- AuSb₃Se₃ in #11: HSE06 calculated band gap including spin-orbit coupling 0.00 eV